{"formula": "BeSiAsP", "sg": "Cc", "case": "(001) surface, ending in half a plane of AsP over BeSi, from the bulk band edges", "xc": "DFT-r2SCAN", "electron affinity (EA) [eV]": 4.41}
{"formula": "Zn3V2O8", "sg": "Cmce", "case": "(130) surface, ending in O (out of ZnO2) over O (out of VO), Zn, half a plane of O, V (out of VO), O, ZnO (out of ZnO2) and O, from the bulk band edges", "xc": "DFT-r2SCAN", "electron affinity (EA) [eV]": 5.22}